Calculated properties

[HSE06] substitutional P at the Si of a dangling bond backed by two N and one O, close to the interface between a Si2N2O overlayer and Si(001), 3.4 Å deep in a-Si2N2O, measured from interface 2 (remark: one site in one model; shallow levels aren't counted): stable charge across the gap of Si = 0.00 e
[HSE06] N replacing Si near the interface of SiO2 on Si(001), Δz = 1.5 Å into Si from interface 2, bonded to 2 O, 2 Si (remark: one site in one model; this method missed its lab check): isotropic Si-29 hyperfine coupling of the atom with the most spin (charge state -2) = -379.8 MHz
[HISS] monoclinic HfO2 in P2_1/c, Y_Hf–V_O complex, O site with 3 Hf ligands, mean bond length 2.08 Å, net spin moment 0 μB when the charge is -1 and 1 μB when it is -2 (remark: the pair isn't bound at some charges; the host also self-traps holes; such values missed their lab check): emission width at 0 K (hole capture at charge -2) = 0.50 eV
[HISS] 3C-SiC in F-43m, Fe on Si's site, net spin 3 μB at charge +1 and 4 μB at charge 0 (remark: such values missed their lab check): vertical emission energy if radiative (electron capture at charge +1) = 1.79 eV, vertical photoionization energy (electron release from charge 0) = 2.43 eV, vertical emission energy if radiative (hole capture at charge 0) = 0.32 eV, vertical photoionization energy (hole release from charge +1) = 0.96 eV
[rev-vdW-DF2] inward diffusion of B at the Si-terminated tetragonal WSi2(112) surface, 1.2 B atoms/nm², from its most stable site on the surface to that up to 2.15 Å deep (remark: not checked against measurements; metastable, as a structure with a displaced host atom lies lower; not the effective barrier, as the route passes a lower minimum that would trap the atom): energy of the saddle point relative to the starting site (without zero-point energy) = 0.21 eV
[r2SCAN] In-Ga-Zn oxide (amorphous, 1:4:1 metal atomic ratio), O atom (bonded to 1 In, 1 Ga and 1 Zn; 2.66 Å from the defect) at an O vacancy (charge +2; the missing O was bonded to 2 Ga and 1 Zn; nearest metals Zn at 2.0 Å, Ga at 2.4 Å, Ga at 3.0 Å, Zn at 3.5 Å and In at 3.6 Å) (remark: such values missed their lab check; a learned potential made the glass): quadrupole coupling C_Q of ¹⁷O = 4.55 MHz, field-gradient asymmetry η = 0.83
[LC-ωPBE-D3(BJ)/SMD//B3LYP-D4] H3PO4-facilitated splitting of the B(OH)F-OSi(OH)3 cluster (borosilicate glass model) at its B-O linkage by a water molecule in aqueous medium, extra explicit waters: 3, etchant: 1 M, mechanism: associative (remark: this method missed its lab check; rough, as its top isn't a saddle): Gibbs energy barrier at 25 °C (largest rise from the reactants or any minimum reached first, even off the path) = 53.0 kJ/mol, log10 of the Eyring rate per bond in s⁻¹ (25 °C, 1 mol/L of etchant) = 3.5
[PBEsol on rescaled r²SCAN geometries] ZrSi2 in Cmcm, O trapped at a vacancy of Si, the lowest of the inequivalent Si sites, O next to 1 Si and 2 Zr (remark: not checked against measurements): binding energy of interstitial O to the vacancy (positive if they attract, without zero-point energy) = 1.27 eV, binding energy of interstitial O to the vacancy (positive if they attract, with zero-point energy from r2SCAN) = 1.29 eV
[r²SCAN+rVV10] Si0.5Ge0.5(100)(2×1) with two F per dimer (one on each atom), etch step F2(g) → F (on a further Ge) + F (on the site's neighbour Ge and a further Si), with the surface's Ge-Si parted (the first reaction of F2 near the Ge-Ge back bond of (*Ge)(*Si)(*SiF)GeF), near the site: one Ge that starts bonded to Si at 2.37, Ge at 2.43, Ge at 2.45 and Ge at 2.45 Å, 1.22 nm² cell (remark: its k-points omit Γ, so the gap may be too wide; one random arrangement of the alloy): highest occupied level of the slab (before the step, relative to vacuum) = -7.05 eV, lowest unoccupied level of the slab (before the step, relative to vacuum) = -5.64 eV
[PBEsol] α-cristobalite SiO2(101) with 4.9 single silanols per nm², band of the bend of OH bonded to Si (mixed with the Si-O stretch of OH bonded to Si; motion of the slab's own bonds; the 3rd highest in wavenumber of 3 such; one mode per cell) at the reacting site before the step B-O-H* + HfCl4 → B-O-HfCl3* + HCl (earlier: BCl3 binds at O-H and loses Cl as HCl, then H2O replaces the grafted group's Cl with OH, releasing HCl (twice)), 1.6 nm² cell (remark: not checked against measurements; rough, from few k-points): infrared intensity (per cell, summed over both in-plane directions) = 180 km/mol
[PBEsol ΔSCF on r²SCAN+rVV10 geometries] AlN (0001) face with adsorbed fluorine (F/top-layer Al atomic ratio = 0.75), surface Al atom (bonded to F and 3 N; 1.7 Å below the adsorbate-free surface's top heavy atom) beside intact adsorbed HBr, surface coverage 1.00 nm⁻² (remark: its lab check passed, but had no case like this; the slab has an unscreened polarization field; the slab's own field lowers the top's lines by roughly 0.55 eV against the substrate's; at best metastable, as a reacted form is lower; a bond of the surface opens): core-level Al 2p3/2 binding-energy shift (relative to the substrate's own line) = -0.33 eV
[HSE06-D3(BJ)//r²SCAN+rVV10 with a ωB97M-V cluster correction] otherwise H-terminated Ge(001)-(2×1), reaction GeH2* → Ge* + H2(g) (elimination from an adsorbed fragment; the group's H leaves with one of its own H atoms) bridging the two atoms of one dimer (Ge and Ge), slab model with a 2.56 nm² lateral cell (remark: not checked against measurements; the surface rearranged as it relaxed): activation barrier = 1.22 eV, reverse barrier (from the adsorbed products) = 0.54 eV
[r²SCAN with a full core hole] amorphous In-Zn-O with In:Zn = 2:1, O atom (neighbours Zn at 1.95 Å (which has 4 O), Zn at 1.99 Å (4 O), In at 2.14 Å (5 O), In at 2.52 Å (6 O); 3.9 Å from the defect) at an O vacancy (charge +2; the missing O was bonded to 4 In; nearest metals In at 2.3 Å, In at 2.4 Å, In at 2.5 Å, In at 2.8 Å and Zn at 3.4 Å), broadened by 1 eV, energy scale aligned to the experimental peak of ZnO (remark: not checked against measurements; a learned potential made the glass): peak cross-section of the O K-edge absorption (1st of 3 peaks) = 1.00 Mb, peak cross-section of the O K-edge absorption (2nd of 3 peaks) = 0.73 Mb, peak cross-section of the O K-edge absorption (3rd of 3 peaks) = 0.42 Mb
[r²SCAN + T-matrix and Boltzmann transport] zinc blende BP in F-43m, Mo_i defect, neutral charge state (remark: this method missed its lab check; may not be converged in the phonon mesh; rough, as it's largely extrapolated to long waves; rough, as an atom is too loosely held to be harmonic): lattice thermal conductivity at 300 K (1e21 defects/cm³) = 16.2 W/(m K)
[rev-vdW-DF2] reaction Ir(acac)(CO)2* + O* → Ir(CH3C(O)CHC(CH2)O)(CO)2* + OH* on Ir(100), acac: acetylacetonate (remark: this method puts whole depositions too far uphill): reaction energy (each species adsorbed separately) = -0.84 eV
[HSE06+rVV10 on r²SCAN+rVV10 geometries] single V atom on Se-deficient freestanding monolayer 1T-HfSe2, one Se atom removed from the top surface (remark: the same calculation in r2SCAN+rVV10 missed its lab check; may not be converged): energy relative to the free atom (at the transition state for passing through) = -1.09 eV, energy relative to an adatom on the pristine sheet (at the transition state for passing through) = 1.62 eV
[r²SCAN+rVV10] Ru(10-10) with 4.4 F/nm² on the terrace, etch step *RuO3 + *F → RuO3F(g) (the Ru is an adatom, and takes F from the terrace), periodic surface cell, 0.92 nm² in area (remark: not checked against measurements; its electronic state is in doubt; r2SCAN+rVV10's magnetism here may be an artefact; the open-shell product is less sure; the saddle may be that of another motion): overall barrier (largest rise from any state to a later one, desorption included) = 7.09 eV
[r²SCAN+rVV10] isolated (0001)-oriented La2O3 film with 4 cation layers, taken from the hexagonal P-3m1 structure, NH for O, 3 per face per 53 Å² cell, 2×2 periodicity, orientation indexed to a = 3.9 Å, b = 3.9 Å, c = 6.1 Å (remark: not checked against measurements; sensitive to the arrangement of H; the k-mesh can miss a band edge): ionisation energy (mean of both faces) = 4.64 eV, electron affinity (mean of both faces) = 1.29 eV, calculated band gap (counting any surface states) = 3.35 eV
[r²SCAN+rVV10] N adsorbed on clean Nb(110), coverage 13.0 nm⁻², removal of one surface atom as Nb(g), periodic surface cell, 0.92 nm² in area (remark: not checked against measurements; a rebuilt layer, which a real surface needn't reach; an upper bound): removal energy (at the easiest site found, with any ligands taken from the surface) = 8.34 eV
[a mean-field microkinetic model on optB88-vdW//rev-vdW-DF2 (worse than guessing on published processes)] Mo growth on Mo(111) by thermal ALD, half-cycle A: MoO2Cl2, half-cycle B: CH3OH, doses: 10 Pa for 2 s then 100 Pa for 10 s, with 5 s purges (remark: this model missed its lab check; the window has gaps; near this end, the cycles swing, perhaps falsely, and their mean is taken): lowest temperature of the ALD window (scanned from 50 to 400 °C) = 225 °C
[PBEsol on r²SCAN geometries] Li on Cu's site in amorphous Cu50Ta50, mean over sites (remark: not checked against measurements; a learned potential made the glass; only 2 sites gave a value): substitution energy (against bulk Li and bulk Cu) = 0.64 eV
[r2SCAN] W_Ni substitutional defect at the Σ5 (210)[001] symmetric tilt GB in NiSi2 (fluorite), one segregated atom for every 1.30 nm² of boundary (remark: not checked against measurements; the cut leaves faces that lie above the crystal's plain ones): Rice-Wang change in the work of separation per solute atom (negative if embrittling) (solute left where the cleavage finds it) = 1.30 eV, change in the work of separation per area (solute left where the cleavage finds it) = 0.16 J/m², free-surface segregation energy from a substitutional site in bulk NiSi2 (negative if bound) (solute left where the cleavage finds it) = -0.42 eV
[HSE06 ΔSCF on r²SCAN geometries] m-ZrO2, Hf_Zr–Nb_Zr complex, charge +1, atom: Nb with 7 O at 1.92 to 2.28 Å, part of the defect (remark: such values missed their lab check, which had only other elements): core-level Nb 3d binding-energy shift (relative to Nb on Zr's site at charge +1) = -0.01 eV
[binary-encounter-Bethe (BEB) theory on G0W0 levels//ωB97X-D3(BJ)] gaseous MoCl(CO), name: carbonylchloromolybdenum (remark: not checked against measurements): peak total electron-impact ionization cross section = 12.6 Å², electron energy at the peak of the ionization cross section = 70 eV